ZrHf2SSe5 (space group P3m1, no. 156) (uniaxial strain ∥ [0001]: +1%) was studied in GW (G₀W₀@PBE), where its calculated direct gap Eg,dir equals 1.946 eV.